{"formula": "MnGa2SbO8", "sg": "Cmmm", "case": "at 5 GPa", "xc": "r2SCAN+rVV10", "computed bandgap energy [eV]": 0.00}
{"formula": "HfSnPtTe6", "sg": "P3m1", "xc": "vdW-DF3-opt2", "computed bandgap energy [eV]": 0.00}
{"formula": "Y₄SiPTeSe", "sg": "Imma, orthorhombic", "case": "C2/m order with 100% unlike pairs", "xc": "r2SCAN", "computed bandgap energy [eV]": 0.00}
{"formula": "SiC (silicon carbide)", "sg": "R3̄m, rhombohedral", "xc": "GFN1-xTB (tight binding)", "computed bandgap energy [eV]": 0.95, "observed": "SiC (hexagonal, P63mc): band gap = 3.26 eV"}
{"formula": "ordered Zn₀.₅Hg₀.₅Se", "sg": "P2₁/m, monoclinic", "xc": "B3LYP", "computed bandgap energy [eV]": 1.52}
{"formula": "CH₃Cl", "sg": "Cmc2₁, orthorhombic", "xc": "r2SCAN0", "computed bandgap energy [eV]": 8.21}
{"formula": "ordered Ta₀.₅Nb₀.₅I₃Br", "sg": "C2, monoclinic", "case": "+1.5% uniaxial strain along [010]", "xc": "HSE06+D3", "computed bandgap energy [eV]": 1.10}
{"formula": "A15 Mo₃Pt", "case": "at 5 GPa", "xc": "HSE06", "computed bandgap energy [eV]": 0.00, "observed": "Mo3Pt (A15, Pm-3n) at ambient pressure: band gap = 0 eV (a metal, no gap)"}
{"formula": "ordered Ga₀.₈₇₅Al₀.₁₂₅Te₀.₁₂₅Se₀.₈₇₅", "sg": "P3m1, trigonal", "case": "-1% uniaxial strain along [1-100]", "xc": "rev-vdW-DF2", "computed bandgap energy [eV]": 0.44}
{"formula": "Sr2Nb2O7", "sg": "Cmc21", "case": "-3% biaxial strain in the (001) plane", "xc": "HSE06", "computed bandgap energy [eV]": 4.50, "observed": "unstrained Sr2Nb2O7 (layered perovskite, Cmc21): band gap = 3.9 eV"}
{"formula": "PbGe₅Se₈", "sg": "C2/m, monoclinic", "case": "on the lattice of Sn5PbSe8", "xc": "HSE06", "computed bandgap energy [eV]": 0.00}
{"formula": "SrPtGa2Si", "sg": "I4mm", "case": "at 10 GPa", "xc": "HSE06", "computed bandgap energy [eV]": 0.00}